Relaxed structures from a DFT study of these cases:
- a 2-atom Zn cluster on bare MgO(100)
- a single Zn adatom on bare MgO(100)
- a 3-atom Zn cluster on bare MgO(100)
- a 4-atom Zn cluster on bare MgO(100)
- a 5-atom Zn cluster on bare MgO(100)
- a 6-atom Zn cluster on bare MgO(100)

They can include metastable forms and reference structures, such as a clean host or a free molecule. Learned potentials proposed many of the starting structures, and made any amorphous part.

A slab (Mg48O48Zn4), relaxed in r2SCAN+rVV10 with the first 32 atoms held:
100
Lattice="11.8655 0 0 0 11.8655 0 0 0 22.7" pbc="T T F"
O 1.465 1.476 2
O 4.431 1.476 2
O 7.398 1.476 2
O 10.364 1.476 2
Mg 2.948 2.96 2.04
Mg 5.915 2.96 2.04
Mg 8.881 2.96 2.04
Mg 11.847 2.96 2.04
O 1.465 4.443 2
O 4.431 4.443 2
O 7.398 4.443 2
O 10.364 4.443 2
Mg 2.948 5.926 2.04
Mg 5.915 5.926 2.04
Mg 8.881 5.926 2.04
Mg 11.847 5.926 2.04
O 1.465 7.409 2
O 4.431 7.409 2
O 7.398 7.409 2
O 10.364 7.409 2
Mg 2.948 8.892 2.04
Mg 5.915 8.892 2.04
Mg 8.881 8.892 2.04
Mg 11.847 8.892 2.04
O 1.465 10.376 2
O 4.431 10.376 2
O 7.398 10.376 2
O 10.364 10.376 2
Mg 2.948 11.859 2.04
Mg 5.915 11.859 2.04
Mg 8.881 11.859 2.04
Mg 11.847 11.859 2.04
Mg 1.47 1.471 4.117
Mg 4.432 1.475 4.121
Mg 7.393 1.472 4.119
Mg 10.362 1.474 4.124
O 2.946 2.96 4.121
O 5.913 2.957 4.117
O 8.891 2.966 4.135
O 11.842 2.967 4.13
Mg 1.469 4.443 4.122
Mg 4.433 4.443 4.12
Mg 7.395 4.443 4.122
Mg 10.362 4.443 4.109
O 2.946 5.926 4.121
O 5.913 5.929 4.117
O 8.891 5.92 4.136
O 11.842 5.918 4.13
Mg 1.47 7.414 4.117
Mg 4.432 7.41 4.121
Mg 7.393 7.413 4.119
Mg 10.362 7.412 4.124
O 2.948 8.893 4.119
O 5.913 8.894 4.118
O 8.881 8.892 4.12
O 11.848 8.891 4.119
Mg 1.466 10.376 4.12
Mg 4.431 10.376 4.119
Mg 7.396 10.376 4.121
Mg 10.363 10.376 4.12
O 2.948 11.858 4.119
O 5.913 11.857 4.118
O 8.881 11.859 4.12
O 11.848 11.86 4.119
O 1.472 1.47 6.235
O 4.43 1.476 6.237
O 7.386 1.463 6.228
O 10.367 1.478 6.23
Mg 0.02 2.921 6.199
Mg 8.834 2.915 6.227
Mg 2.957 2.959 6.206
Mg 5.908 2.96 6.21
O 1.462 4.443 6.239
O 4.429 4.443 6.236
O 7.394 4.443 6.201
Mg 2.957 5.927 6.206
Mg 5.908 5.925 6.21
Mg 0.02 5.965 6.199
Mg 8.834 5.971 6.228
O 1.472 7.416 6.235
O 4.43 7.41 6.237
O 7.386 7.423 6.228
O 10.368 7.408 6.229
Mg 2.951 8.895 6.204
Mg 5.911 8.895 6.204
Mg 8.88 8.9 6.207
Mg 11.847 8.9 6.204
O 1.464 10.376 6.238
O 4.43 10.375 6.237
O 7.397 10.376 6.237
O 10.364 10.376 6.237
Mg 2.951 11.856 6.204
Mg 5.911 11.856 6.204
Mg 8.88 11.851 6.207
Mg 11.847 11.852 6.204
O 10.392 4.443 6.347
Zn 10.143 4.443 8.392
Zn 8.184 3.209 9.497
Zn 8.23 5.734 9.511
Zn 9.798 4.436 11.008

A slab (Mg48O48Zn4), relaxed in r2SCAN+rVV10 with the first 32 atoms held:
100
Lattice="11.8655 0 0 0 11.8655 0 0 0 22.7" pbc="T T F"
O 1.465 1.476 2
O 4.431 1.476 2
O 7.398 1.476 2
O 10.364 1.476 2
Mg 2.948 2.96 2.04
Mg 5.915 2.96 2.04
Mg 8.881 2.96 2.04
Mg 11.847 2.96 2.04
O 1.465 4.443 2
O 4.431 4.443 2
O 7.398 4.443 2
O 10.364 4.443 2
Mg 2.948 5.926 2.04
Mg 5.915 5.926 2.04
Mg 8.881 5.926 2.04
Mg 11.847 5.926 2.04
O 1.465 7.409 2
O 4.431 7.409 2
O 7.398 7.409 2
O 10.364 7.409 2
Mg 2.948 8.892 2.04
Mg 5.915 8.892 2.04
Mg 8.881 8.892 2.04
Mg 11.847 8.892 2.04
O 1.465 10.376 2
O 4.431 10.376 2
O 7.398 10.376 2
O 10.364 10.376 2
Mg 2.948 11.859 2.04
Mg 5.915 11.859 2.04
Mg 8.881 11.859 2.04
Mg 11.847 11.859 2.04
Mg 1.464 1.476 4.122
Mg 4.426 1.471 4.118
Mg 7.399 1.474 4.124
Mg 10.369 1.472 4.118
O 2.95 2.96 4.122
O 5.92 2.968 4.131
O 8.871 2.966 4.134
O 11.848 2.957 4.118
Mg 1.463 4.443 4.121
Mg 4.427 4.443 4.123
Mg 7.4 4.443 4.108
Mg 10.367 4.443 4.124
O 2.95 5.926 4.122
O 5.92 5.918 4.131
O 8.871 5.92 4.135
O 11.848 5.929 4.118
Mg 1.464 7.41 4.121
Mg 4.426 7.414 4.118
Mg 7.4 7.412 4.125
Mg 10.369 7.413 4.119
O 2.948 8.893 4.119
O 5.914 8.891 4.12
O 8.881 8.891 4.121
O 11.849 8.894 4.119
Mg 1.464 10.376 4.12
Mg 4.43 10.376 4.12
Mg 7.399 10.376 4.12
Mg 10.366 10.376 4.122
O 2.948 11.858 4.12
O 5.913 11.86 4.12
O 8.881 11.859 4.12
O 11.849 11.857 4.119
O 1.466 1.476 6.24
O 4.425 1.47 6.237
O 7.394 1.476 6.229
O 10.375 1.463 6.23
Mg 5.877 2.921 6.202
Mg 8.926 2.912 6.227
Mg 2.939 2.959 6.208
Mg 11.853 2.961 6.214
O 1.466 4.444 6.24
O 4.433 4.443 6.243
O 10.367 4.443 6.205
Mg 2.939 5.927 6.207
Mg 11.854 5.926 6.21
Mg 5.877 5.963 6.201
Mg 8.926 5.971 6.225
O 1.468 7.41 6.237
O 4.425 7.415 6.237
O 7.395 7.408 6.235
O 10.376 7.422 6.231
Mg 2.946 8.895 6.204
Mg 5.914 8.9 6.205
Mg 8.882 8.9 6.208
Mg 11.851 8.895 6.206
O 1.466 10.376 6.239
O 4.432 10.375 6.238
O 7.397 10.375 6.238
O 10.364 10.375 6.24
Mg 2.945 11.857 6.205
Mg 5.914 11.851 6.204
Mg 8.882 11.851 6.208
Mg 11.85 11.857 6.208
O 7.373 4.444 6.342
Zn 7.628 4.417 8.397
Zn 9.74 5.466 9.422
Zn 9.461 2.954 9.467
Zn 8.072 4.397 11.016

A slab (Mg48O48Zn4), relaxed in PBEsol with the first 32 atoms held:
100
Lattice="11.8655 0 0 0 11.8655 0 0 0 22.7" pbc="T T F"
O 1.465 1.476 2
O 4.431 1.476 2
O 7.398 1.476 2
O 10.364 1.476 2
Mg 2.948 2.96 2.04
Mg 5.915 2.96 2.04
Mg 8.881 2.96 2.04
Mg 11.847 2.96 2.04
O 1.465 4.443 2
O 4.431 4.443 2
O 7.398 4.443 2
O 10.364 4.443 2
Mg 2.948 5.926 2.04
Mg 5.915 5.926 2.04
Mg 8.881 5.926 2.04
Mg 11.847 5.926 2.04
O 1.465 7.409 2
O 4.431 7.409 2
O 7.398 7.409 2
O 10.364 7.409 2
Mg 2.948 8.892 2.04
Mg 5.915 8.892 2.04
Mg 8.881 8.892 2.04
Mg 11.847 8.892 2.04
O 1.465 10.376 2
O 4.431 10.376 2
O 7.398 10.376 2
O 10.364 10.376 2
Mg 2.948 11.859 2.04
Mg 5.915 11.859 2.04
Mg 8.881 11.859 2.04
Mg 11.847 11.859 2.04
Mg 1.46 1.468 4.13
Mg 4.439 1.469 4.127
Mg 7.399 1.475 4.135
Mg 10.361 1.471 4.136
O 2.943 2.965 4.138
O 5.912 2.96 4.135
O 8.882 2.96 4.131
O 11.855 2.966 4.145
Mg 1.463 4.445 4.123
Mg 4.439 4.448 4.13
Mg 7.396 4.445 4.138
Mg 10.36 4.444 4.137
O 2.942 5.918 4.145
O 5.913 5.925 4.138
O 8.882 5.927 4.132
O 11.853 5.92 4.142
Mg 1.464 7.414 4.137
Mg 4.436 7.412 4.136
Mg 7.397 7.409 4.137
Mg 10.36 7.413 4.135
O 2.947 8.892 4.131
O 5.916 8.894 4.13
O 8.881 8.892 4.131
O 11.846 8.891 4.132
Mg 1.463 10.377 4.138
Mg 4.432 10.374 4.135
Mg 7.399 10.374 4.134
Mg 10.364 10.377 4.137
O 2.948 11.862 4.135
O 5.916 11.857 4.13
O 8.88 11.857 4.13
O 11.848 11.861 4.138
Mg 2.983 2.925 6.2
Mg 11.802 2.943 6.243
Mg 5.934 2.952 6.243
Mg 8.874 2.959 6.231
Mg 8.875 5.928 6.232
Mg 2.965 5.972 6.243
Mg 11.822 5.952 6.236
Mg 2.949 8.899 6.231
Mg 5.917 8.895 6.231
Mg 8.879 8.894 6.23
Mg 11.846 8.898 6.232
Mg 2.956 11.839 6.243
Mg 5.921 11.852 6.23
Mg 8.879 11.856 6.231
O 1.472 1.481 6.262
O 4.441 1.466 6.251
O 7.399 1.474 6.265
O 10.353 1.474 6.251
O 1.462 4.446 6.346
O 4.426 4.436 6.262
O 7.4 4.441 6.261
O 10.363 4.447 6.265
Mg 5.929 5.938 6.267
O 1.461 7.411 6.265
O 4.434 7.421 6.251
O 7.402 7.414 6.264
O 10.361 7.413 6.267
O 1.467 10.373 6.261
O 4.434 10.375 6.265
O 7.398 10.376 6.265
O 10.36 10.371 6.264
Mg 11.835 11.844 6.266
Zn 1.742 4.168 8.553
Zn 1.036 1.447 8.84
Zn 4.463 4.874 8.84
Zn 3.515 2.395 9.155

A slab (Mg48O48Zn4), relaxed in rev-vdW-DF2 with the first 32 atoms held:
100
Lattice="11.8655 0 0 0 11.8655 0 0 0 22.7" pbc="T T F"
O 1.465 1.476 2
O 4.431 1.476 2
O 7.398 1.476 2
O 10.364 1.476 2
Mg 2.948 2.96 2.04
Mg 5.915 2.96 2.04
Mg 8.881 2.96 2.04
Mg 11.847 2.96 2.04
O 1.465 4.443 2
O 4.431 4.443 2
O 7.398 4.443 2
O 10.364 4.443 2
Mg 2.948 5.926 2.04
Mg 5.915 5.926 2.04
Mg 8.881 5.926 2.04
Mg 11.847 5.926 2.04
O 1.465 7.409 2
O 4.431 7.409 2
O 7.398 7.409 2
O 10.364 7.409 2
Mg 2.948 8.892 2.04
Mg 5.915 8.892 2.04
Mg 8.881 8.892 2.04
Mg 11.847 8.892 2.04
O 1.465 10.376 2
O 4.431 10.376 2
O 7.398 10.376 2
O 10.364 10.376 2
Mg 2.948 11.859 2.04
Mg 5.915 11.859 2.04
Mg 8.881 11.859 2.04
Mg 11.847 11.859 2.04
Mg 1.462 1.471 4.148
Mg 4.436 1.472 4.145
O 8.881 2.96 4.15
Mg 1.463 4.444 4.14
Mg 4.436 4.446 4.148
O 2.948 8.892 4.15
O 5.915 8.894 4.149
O 8.881 8.892 4.149
O 5.915 11.859 4.15
O 8.88 11.858 4.149
Mg 7.399 1.475 4.151
Mg 10.362 1.473 4.151
O 2.945 2.963 4.153
O 5.913 2.959 4.151
O 11.852 2.964 4.157
Mg 7.398 4.444 4.152
Mg 10.361 4.444 4.153
O 2.944 5.921 4.157
O 5.914 5.926 4.152
O 8.882 5.926 4.15
O 11.851 5.922 4.157
Mg 1.464 7.412 4.153
Mg 4.435 7.412 4.151
Mg 7.398 7.41 4.153
Mg 10.362 7.411 4.151
O 11.847 8.891 4.15
Mg 1.463 10.376 4.152
Mg 4.432 10.375 4.151
Mg 7.398 10.375 4.151
Mg 10.363 10.376 4.152
O 2.948 11.86 4.151
O 11.847 11.859 4.152
Mg 2.966 2.942 6.241
O 1.468 1.479 6.293
O 4.435 1.472 6.292
O 7.397 1.475 6.298
O 10.359 1.475 6.288
Mg 11.822 2.947 6.267
Mg 5.925 2.957 6.268
Mg 8.877 2.959 6.268
O 4.429 4.44 6.292
O 7.398 4.442 6.295
O 10.365 4.444 6.297
Mg 5.923 5.933 6.282
Mg 8.878 5.927 6.268
Mg 11.832 5.942 6.27
Mg 2.961 5.952 6.267
O 1.464 7.408 6.296
O 4.433 7.415 6.287
O 7.4 7.411 6.295
O 10.362 7.411 6.298
Mg 2.948 8.896 6.267
Mg 5.916 8.893 6.268
Mg 8.88 8.893 6.266
Mg 11.846 8.896 6.268
O 1.466 10.375 6.294
O 4.432 10.376 6.298
O 7.397 10.375 6.297
O 10.362 10.373 6.295
Mg 2.95 11.848 6.268
Mg 5.918 11.855 6.267
Mg 8.879 11.857 6.267
Mg 11.84 11.85 6.282
O 1.466 4.441 6.351
Zn 1.678 4.254 8.825
Zn 0.857 1.381 9.201
Zn 4.505 5.131 9.187
Zn 3.613 2.382 9.317

A slab (Mg48O48Zn4), relaxed in PBEsol with the first 32 atoms held:
100
Lattice="11.8655 0 0 0 11.8655 0 0 0 22.7" pbc="T T F"
O 1.465 1.476 2
O 4.431 1.476 2
O 7.398 1.476 2
O 10.364 1.476 2
Mg 2.948 2.96 2.04
Mg 5.915 2.96 2.04
Mg 8.881 2.96 2.04
Mg 11.847 2.96 2.04
O 1.465 4.443 2
O 4.431 4.443 2
O 7.398 4.443 2
O 10.364 4.443 2
Mg 2.948 5.926 2.04
Mg 5.915 5.926 2.04
Mg 8.881 5.926 2.04
Mg 11.847 5.926 2.04
O 1.465 7.409 2
O 4.431 7.409 2
O 7.398 7.409 2
O 10.364 7.409 2
Mg 2.948 8.892 2.04
Mg 5.915 8.892 2.04
Mg 8.881 8.892 2.04
Mg 11.847 8.892 2.04
O 1.465 10.376 2
O 4.431 10.376 2
O 7.398 10.376 2
O 10.364 10.376 2
Mg 2.948 11.859 2.04
Mg 5.915 11.859 2.04
Mg 8.881 11.859 2.04
Mg 11.847 11.859 2.04
Mg 1.47 1.472 4.132
Mg 4.432 1.476 4.135
Mg 7.393 1.473 4.133
Mg 10.362 1.474 4.138
O 2.946 2.959 4.133
O 5.913 2.957 4.13
O 8.891 2.966 4.15
O 11.842 2.967 4.144
Mg 1.469 4.443 4.137
Mg 4.434 4.443 4.135
Mg 7.396 4.443 4.138
Mg 10.362 4.443 4.122
O 2.946 5.926 4.133
O 5.913 5.929 4.13
O 8.891 5.92 4.15
O 11.842 5.918 4.144
Mg 1.47 7.414 4.132
Mg 4.432 7.41 4.135
Mg 7.393 7.413 4.133
Mg 10.362 7.411 4.139
O 2.948 8.893 4.132
O 5.913 8.894 4.131
O 8.88 8.892 4.133
O 11.848 8.891 4.132
Mg 1.466 10.376 4.135
Mg 4.431 10.376 4.133
Mg 7.396 10.376 4.136
Mg 10.363 10.376 4.134
O 2.948 11.858 4.132
O 5.913 11.857 4.131
O 8.88 11.859 4.133
O 11.848 11.86 4.133
Mg 0.02 2.921 6.226
Mg 2.957 2.959 6.231
Mg 5.908 2.96 6.236
O 7.393 4.443 6.232
Mg 2.957 5.927 6.231
Mg 5.908 5.925 6.236
Mg 0.02 5.964 6.227
Mg 2.951 8.895 6.229
Mg 5.911 8.896 6.229
Mg 8.88 8.9 6.232
Mg 11.848 8.9 6.229
Mg 2.951 11.857 6.229
Mg 5.911 11.856 6.229
Mg 8.88 11.851 6.232
Mg 11.848 11.851 6.229
O 1.472 1.469 6.265
O 4.43 1.476 6.267
O 7.386 1.462 6.258
O 10.367 1.476 6.259
Mg 8.835 2.915 6.255
O 1.464 4.443 6.268
O 4.43 4.443 6.266
Mg 8.835 5.971 6.256
O 1.472 7.416 6.265
O 4.43 7.41 6.267
O 7.385 7.424 6.258
O 10.368 7.41 6.259
O 1.465 10.376 6.268
O 4.43 10.376 6.268
O 7.397 10.376 6.268
O 10.364 10.376 6.268
O 10.392 4.443 6.371
Zn 10.142 4.443 8.426
Zn 8.177 3.206 9.529
Zn 8.221 5.735 9.543
Zn 9.792 4.436 11.042

A slab (Mg48O48Zn4), relaxed in rev-vdW-DF2 with the first 32 atoms held:
100
Lattice="11.8655 0 0 0 11.8655 0 0 0 22.7" pbc="T T F"
O 1.465 1.476 2
O 4.431 1.476 2
O 7.398 1.476 2
O 10.364 1.476 2
Mg 2.948 2.96 2.04
Mg 5.915 2.96 2.04
Mg 8.881 2.96 2.04
Mg 11.847 2.96 2.04
O 1.465 4.443 2
O 4.431 4.443 2
O 7.398 4.443 2
O 10.364 4.443 2
Mg 2.948 5.926 2.04
Mg 5.915 5.926 2.04
Mg 8.881 5.926 2.04
Mg 11.847 5.926 2.04
O 1.465 7.409 2
O 4.431 7.409 2
O 7.398 7.409 2
O 10.364 7.409 2
Mg 2.948 8.892 2.04
Mg 5.915 8.892 2.04
Mg 8.881 8.892 2.04
Mg 11.847 8.892 2.04
O 1.465 10.376 2
O 4.431 10.376 2
O 7.398 10.376 2
O 10.364 10.376 2
Mg 2.948 11.859 2.04
Mg 5.915 11.859 2.04
Mg 8.881 11.859 2.04
Mg 11.847 11.859 2.04
Mg 1.469 1.473 4.148
Mg 7.394 1.474 4.149
O 2.947 2.959 4.15
O 5.914 2.958 4.148
Mg 4.433 4.443 4.15
Mg 10.361 4.443 4.136
O 2.947 5.926 4.15
O 5.914 5.928 4.148
Mg 1.469 7.413 4.148
Mg 7.394 7.412 4.15
O 2.948 8.893 4.149
O 5.914 8.893 4.149
O 8.88 8.892 4.15
O 11.848 8.892 4.15
Mg 4.432 10.376 4.149
Mg 10.364 10.376 4.149
O 2.948 11.858 4.15
O 5.913 11.858 4.149
O 8.88 11.859 4.15
O 11.848 11.86 4.15
Mg 4.432 1.476 4.151
Mg 10.362 1.475 4.155
O 8.889 2.965 4.162
O 11.842 2.966 4.16
Mg 1.468 4.443 4.153
Mg 7.397 4.443 4.157
O 8.889 5.921 4.162
O 11.843 5.92 4.16
Mg 4.432 7.41 4.151
Mg 10.362 7.411 4.155
Mg 1.466 10.376 4.151
Mg 7.396 10.376 4.151
O 1.47 1.472 6.296
O 4.431 1.476 6.297
O 7.39 1.467 6.29
O 10.365 1.475 6.291
Mg 0.012 2.93 6.263
Mg 8.845 2.923 6.286
Mg 2.955 2.959 6.267
Mg 5.909 2.96 6.27
O 1.466 4.443 6.296
O 4.431 4.443 6.296
O 7.395 4.443 6.274
Mg 2.955 5.926 6.267
Mg 5.909 5.926 6.27
Mg 0.012 5.956 6.263
Mg 8.845 5.963 6.286
O 1.47 7.414 6.296
O 4.431 7.409 6.297
O 7.39 7.418 6.29
O 10.365 7.41 6.291
Mg 2.95 8.894 6.265
Mg 5.912 8.894 6.266
Mg 8.88 8.899 6.267
Mg 11.847 8.898 6.266
O 1.465 10.376 6.298
O 4.431 10.376 6.298
O 7.398 10.376 6.298
O 10.364 10.376 6.297
Mg 2.95 11.857 6.265
Mg 5.912 11.857 6.266
Mg 8.88 11.852 6.267
Mg 11.847 11.853 6.266
O 10.378 4.443 6.395
Zn 10.182 4.441 8.592
Zn 8.116 3.131 9.671
Zn 8.139 5.782 9.678
Zn 9.74 4.44 11.316

A slab (Mg48O48Zn5), relaxed in r2SCAN+rVV10 with the first 32 atoms held:
101
Lattice="11.8655 0 0 0 11.8655 0 0 0 22.7" pbc="T T F"
O 1.465 1.476 2
O 4.431 1.476 2
O 7.398 1.476 2
O 10.364 1.476 2
Mg 2.948 2.96 2.04
Mg 5.915 2.96 2.04
Mg 8.881 2.96 2.04
Mg 11.847 2.96 2.04
O 1.465 4.443 2
O 4.431 4.443 2
O 7.398 4.443 2
O 10.364 4.443 2
Mg 2.948 5.926 2.04
Mg 5.915 5.926 2.04
Mg 8.881 5.926 2.04
Mg 11.847 5.926 2.04
O 1.465 7.409 2
O 4.431 7.409 2
O 7.398 7.409 2
O 10.364 7.409 2
Mg 2.948 8.892 2.04
Mg 5.915 8.892 2.04
Mg 8.881 8.892 2.04
Mg 11.847 8.892 2.04
O 1.465 10.376 2
O 4.431 10.376 2
O 7.398 10.376 2
O 10.364 10.376 2
Mg 2.948 11.859 2.04
Mg 5.915 11.859 2.04
Mg 8.881 11.859 2.04
Mg 11.847 11.859 2.04
Mg 1.47 1.482 4.119
Mg 4.43 1.478 4.123
Mg 7.393 1.482 4.119
Mg 10.361 1.484 4.119
O 2.949 2.96 4.118
O 5.914 2.96 4.118
O 8.878 2.959 4.117
O 11.848 2.958 4.119
Mg 1.465 4.442 4.124
Mg 4.432 4.442 4.12
Mg 7.397 4.444 4.123
Mg 10.364 4.444 4.124
O 2.95 5.924 4.117
O 5.914 5.924 4.116
O 8.882 5.928 4.122
O 11.847 5.929 4.124
Mg 1.473 7.399 4.114
Mg 4.434 7.407 4.121
Mg 7.394 7.404 4.119
Mg 10.361 7.402 4.119
O 2.944 8.894 4.123
O 5.915 8.892 4.118
O 8.889 8.9 4.132
O 11.843 8.902 4.126
Mg 1.472 10.377 4.117
Mg 4.432 10.377 4.122
Mg 7.392 10.377 4.122
Mg 10.361 10.376 4.106
O 11.841 11.848 4.133
O 2.943 11.856 4.128
O 5.915 11.861 4.118
O 8.888 11.852 4.128
Mg 2.962 0.001 6.229
Mg 8.847 0.028 6.206
Mg 11.863 0.044 6.201
O 1.47 1.481 6.225
O 4.433 1.479 6.237
O 7.391 1.484 6.235
O 10.355 1.479 6.22
Mg 2.951 2.962 6.207
Mg 5.912 2.963 6.205
Mg 8.878 2.969 6.206
Mg 11.846 2.967 6.215
O 1.468 4.439 6.235
O 4.432 4.441 6.236
O 7.396 4.442 6.237
O 10.362 4.441 6.23
Mg 2.954 5.919 6.207
Mg 5.913 5.922 6.206
Mg 8.878 5.917 6.223
Mg 11.851 5.908 6.233
O 1.479 7.402 6.213
O 4.437 7.404 6.233
O 7.389 7.401 6.221
O 10.364 7.42 6.225
Mg 0.019 8.843 6.177
Mg 2.976 8.879 6.215
Mg 5.911 8.893 6.212
Mg 8.834 8.869 6.213
O 4.431 10.376 6.227
O 7.398 10.384 6.225
Mg 5.908 11.861 6.206
O 1.452 10.373 6.252
O 10.365 10.379 6.33
Zn 10.537 10.126 8.449
Zn 1.507 9.954 8.764
Zn 11.621 7.556 9.019
Zn 9.114 8.038 9.182
Zn 0.196 0.222 9.315

A slab (Mg48O48Zn5), relaxed in r2SCAN+rVV10 with the first 32 atoms held:
101
Lattice="11.8655 0 0 0 11.8655 0 0 0 22.7" pbc="T T F"
O 1.465 1.476 2
O 4.431 1.476 2
O 7.398 1.476 2
O 10.364 1.476 2
Mg 2.948 2.96 2.04
Mg 5.915 2.96 2.04
Mg 8.881 2.96 2.04
Mg 11.847 2.96 2.04
O 1.465 4.443 2
O 4.431 4.443 2
O 7.398 4.443 2
O 10.364 4.443 2
Mg 2.948 5.926 2.04
Mg 5.915 5.926 2.04
Mg 8.881 5.926 2.04
Mg 11.847 5.926 2.04
O 1.465 7.409 2
O 4.431 7.409 2
O 7.398 7.409 2
O 10.364 7.409 2
Mg 2.948 8.892 2.04
Mg 5.915 8.892 2.04
Mg 8.881 8.892 2.04
Mg 11.847 8.892 2.04
O 1.465 10.376 2
O 4.431 10.376 2
O 7.398 10.376 2
O 10.364 10.376 2
Mg 2.948 11.859 2.04
Mg 5.915 11.859 2.04
Mg 8.881 11.859 2.04
Mg 11.847 11.859 2.04
Mg 1.463 1.477 4.125
Mg 4.436 1.481 4.117
Mg 7.398 1.478 4.122
Mg 10.36 1.479 4.12
O 2.951 2.959 4.117
O 5.915 2.96 4.118
O 8.878 2.962 4.117
O 11.847 2.961 4.117
Mg 1.467 4.439 4.118
Mg 4.432 4.441 4.121
Mg 7.396 4.44 4.12
Mg 10.362 4.439 4.122
O 2.948 5.927 4.12
O 5.916 5.925 4.119
O 8.885 5.931 4.128
O 11.842 5.932 4.128
Mg 1.465 7.408 4.127
Mg 4.436 7.404 4.118
Mg 7.397 7.407 4.122
Mg 10.36 7.405 4.116
O 2.942 8.898 4.129
O 5.914 8.892 4.119
O 8.885 8.885 4.125
O 11.85 8.892 4.141
Mg 1.465 10.379 4.11
Mg 4.435 10.377 4.123
Mg 7.396 10.38 4.118
Mg 10.364 10.38 4.127
O 2.945 11.852 4.128
O 5.913 11.86 4.118
O 8.879 11.86 4.118
O 11.855 11.852 4.135
Mg 2.986 0.033 6.207
Mg 11.802 0.044 6.247
O 1.469 1.481 6.219
O 4.439 1.483 6.231
O 7.396 1.476 6.235
O 10.351 1.489 6.223
Mg 2.95 2.963 6.207
Mg 5.915 2.959 6.207
Mg 8.877 2.957 6.209
Mg 11.848 2.961 6.212
O 1.47 4.438 6.232
O 4.431 4.443 6.236
O 7.391 4.437 6.232
O 10.366 4.443 6.225
Mg 0.003 5.892 6.206
Mg 2.952 5.917 6.209
Mg 5.913 5.922 6.209
Mg 8.854 5.896 6.222
O 1.462 7.406 6.233
O 4.438 7.402 6.233
O 7.399 7.412 6.232
Mg 2.99 8.857 6.205
Mg 5.918 8.894 6.209
Mg 8.851 8.919 6.202
Mg 11.828 8.878 6.234
O 4.434 10.375 6.233
O 7.392 10.38 6.232
O 10.355 10.371 6.207
Mg 5.921 11.862 6.208
Mg 8.874 11.863 6.213
O 10.358 7.405 6.305
O 1.494 10.374 6.314
Zn 1.335 10.427 8.387
Zn 10.219 7.192 8.595
Zn 11.368 11.72 9.549
Zn 11.335 9.201 9.645
Zn 1.173 10.501 10.95

A slab (Mg48O48Zn5), relaxed in r2SCAN+rVV10 with the first 32 atoms held:
101
Lattice="11.8655 0 0 0 11.8655 0 0 0 22.7" pbc="T T F"
O 1.465 1.476 2
O 4.431 1.476 2
O 7.398 1.476 2
O 10.364 1.476 2
Mg 2.948 2.96 2.04
Mg 5.915 2.96 2.04
Mg 8.881 2.96 2.04
Mg 11.847 2.96 2.04
O 1.465 4.443 2
O 4.431 4.443 2
O 7.398 4.443 2
O 10.364 4.443 2
Mg 2.948 5.926 2.04
Mg 5.915 5.926 2.04
Mg 8.881 5.926 2.04
Mg 11.847 5.926 2.04
O 1.465 7.409 2
O 4.431 7.409 2
O 7.398 7.409 2
O 10.364 7.409 2
Mg 2.948 8.892 2.04
Mg 5.915 8.892 2.04
Mg 8.881 8.892 2.04
Mg 11.847 8.892 2.04
O 1.465 10.376 2
O 4.431 10.376 2
O 7.398 10.376 2
O 10.364 10.376 2
Mg 2.948 11.859 2.04
Mg 5.915 11.859 2.04
Mg 8.881 11.859 2.04
Mg 11.847 11.859 2.04
Mg 1.465 1.478 4.121
Mg 4.426 1.484 4.117
Mg 7.397 1.481 4.121
Mg 10.371 1.483 4.116
O 2.946 2.962 4.117
O 5.913 2.96 4.12
O 8.883 2.959 4.119
O 11.849 2.961 4.117
Mg 1.465 4.443 4.119
Mg 4.431 4.441 4.123
Mg 7.397 4.441 4.121
Mg 10.366 4.443 4.122
O 2.948 5.926 4.119
O 5.914 5.928 4.121
O 8.88 5.927 4.12
O 11.849 5.924 4.117
Mg 1.464 7.408 4.123
Mg 4.425 7.403 4.117
Mg 7.399 7.404 4.123
Mg 10.371 7.403 4.118
O 2.951 8.892 4.121
O 5.921 8.899 4.13
O 8.87 8.899 4.133
O 11.847 8.891 4.12
Mg 1.463 10.375 4.121
Mg 4.426 10.376 4.122
Mg 7.398 10.376 4.106
Mg 10.369 10.374 4.121
O 5.922 11.848 4.133
O 2.949 11.858 4.12
O 8.872 11.85 4.135
O 11.847 11.861 4.118
Mg 5.865 0.041 6.209
Mg 8.935 0.046 6.212
O 1.464 1.477 6.236
O 4.418 1.485 6.22
O 7.399 1.474 6.212
O 10.379 1.492 6.228
Mg 2.946 2.963 6.206
Mg 5.912 2.966 6.223
Mg 8.882 2.97 6.208
Mg 11.853 2.965 6.204
O 1.466 4.443 6.236
O 4.431 4.444 6.237
O 7.398 4.444 6.236
O 10.365 4.442 6.237
Mg 2.945 5.923 6.205
Mg 5.913 5.916 6.208
Mg 8.883 5.917 6.209
Mg 11.85 5.924 6.206
O 1.467 7.408 6.237
O 4.425 7.403 6.234
O 7.396 7.414 6.238
O 10.373 7.395 6.22
Mg 8.929 8.843 6.21
Mg 2.938 8.891 6.207
Mg 5.873 8.851 6.196
Mg 11.854 8.89 6.222
O 1.466 10.376 6.236
O 4.436 10.374 6.238
O 10.362 10.376 6.211
Mg 2.939 11.861 6.208
Mg 11.858 11.859 6.208
O 7.378 10.356 6.354
Zn 7.585 10.572 8.357
Zn 9.234 0.34 9.372
Zn 6.654 1.034 9.398
Zn 9.874 9.597 9.444
Zn 7.859 10.855 10.912
